Calculated properties

Formula  Space group  Case  Theory  Remark  Result
Cu  Fm-3m  ordered alloy with Cr on 1 of 16 Cu sites, neutral Cu15Cr cell of symmetry Im-3m, in tension along [110], other stresses relaxed  RPBE  -  true axial stress σ_t under 1% tensile strain 1.12 GPa; true axial stress σ_t under 2.5% tensile strain 2.52 GPa; true axial stress σ_t under 5% tensile strain 3.90 GPa; true axial stress σ_t under 6.2% tensile strain 4.18 GPa; true axial stress σ_t under 7.5% tensile strain 4.29 GPa; true axial stress σ_t under 8.8% tensile strain 4.18 GPa
InAs  F-43m  uniaxial tension along [100] superimposed on a constant hydrostatic pressure of 4 GPa, other stress components relaxed, stress and strain relative to the hydrostatic state  RPBE  past the first instability in r2SCAN  true axial stress σ_t under 22.5% tensile strain 12.0 GPa; true axial stress σ_t under 25% tensile strain 12.7 GPa; true axial stress σ_t under 27.5% tensile strain 13.1 GPa; true axial stress σ_t under 30% tensile strain 13.3 GPa; true axial stress σ_t under 31.2% tensile strain 13.2 GPa; true axial stress σ_t under 32.5% tensile strain 12.8 GPa
Ru  P6_3/mmc  ordered substitutional alloy with W occupying 1/16 of the Ru sites, neutral Ru15W supercell, space group P-6m2, uniaxial tension along [0001], all other stress components relaxed  DFT (r2SCAN)  -  true axial stress σ_t under 14.1% tensile strain 42.0 GPa; true axial stress σ_t under 14.4% tensile strain 41.7 GPa; true axial stress σ_t under 15% tensile strain 41.0 GPa
BAs  F-43m  in tension along [210], other stresses relaxed  RPBE  -  true axial stress σ_t under 15% tensile strain 27.7 GPa; true axial stress σ_t under 17.5% tensile strain 29.7 GPa; true axial stress σ_t under 20% tensile strain 31.1 GPa; true axial stress σ_t under 22.5% tensile strain 31.7 GPa; true axial stress σ_t under 25% tensile strain 31.6 GPa; true axial stress σ_t under 27.5% tensile strain 30.8 GPa